GaGeMn (P4/nmm, tetragonal), Ag(Mn) center, 1 in 8
functional: r2SCAN
remark: doubtful
total magnetic moment per cell: 22.77 Bohr magnetons

ordered PbS0.125Se0.75Te0.125 (Cmmm, orthorhombic)
functional: r2SCAN
lattice constant a: 8.762 angstrom
lattice parameter b: 24.81 angstrom
cell length c: 4.378 angstrom

F4K2O2Ru (C2/m, monoclinic)
functional: r2SCAN
calculated widest gap in the density of states around E_F: 1.455 eV
calculated HOMO-LUMO gap: 1.455 eV

AlPd5Zn4 (P4/mmm, tetragonal), (101) slab, 9.0 Å film
functional: SG4
remark: doubtful: it includes the strain energy of another functional's geometry
specific surface energy: 1.87 J/m²

PtSSe (P3m1, trigonal), neutral S(Se) center (site 2 of 4), 36-atom cell, from the pure elements
functional: r2SCAN+D3(BJ)
defect formation enthalpy ΔH_f: -0.15 eV

Hf3RhAu2Al3 (P-62m), (10-10) surface, 11.5 Å film
functional: r2SCAN
mean nearest-neighbour (NN) spacing: 2.591 angstrom
z_max − z_min of the slab's atomic positions: 10.05 angstrom
minimum nearest-neighbour distance: 2.503 angstrom

Ba2ClInO3 (P4/nmm, tetragonal), (100) slab, 8.4 Å film
functional: HISS
electron affinity (EA): 2.43 eV

ordered SrNi2Ge0.5Si0.5 (P-3m1, trigonal), (10-10) slab, 3.5 Å film
functional: r2SCAN
remark: doubtful
density of states N(E) averaged over approximately E_F ± 0.2 eV: 0.993 states/eV per atom

ordered CaNi2Al1.5Ga0.5 (C222, orthorhombic)
functional: PBEsol
average distance d_avg from Al to the 4 nearest atoms: 2.424 angstrom

AsCNbZr (P-3m1, trigonal), neutral As(C) center (next to 6 Nb), 32-atom cell, from the pure elements
functional: PBEsol
defect formation enthalpy ΔH_f: 1.79 eV

NaS2Ti, (11-20)-oriented slab, about 10 Å thick
functional: LDA
work function Φ: 3.87 eV

KO (Cmce, orthorhombic), (110) slab, 4.8 Å film
functional: LDA
electron affinity (EA): 1.16 eV

As2In6NP3 (Pm, monoclinic), neutral V(In) center (site 5 of 6), 24-atom cell
functional: r2SCAN
maximum local spin moment: 0.435 Bohr magnetons

Ba3OSi (Pnma, orthorhombic), (001) slab, 11.1 Å film
functional: r2SCAN
specific surface energy: 0.47 J/m²

ordered Mg0.25Hg0.75Se0.25Te0.75 (Pmm2, orthorhombic)
functional: HSE06
m_e*: 0.06 mₑ

F6SrVZn (P312, trigonal), (11-20) slab, 8.1 Å film
functional: HSE06
total magnetic moment per atom: 0.33 μB/atom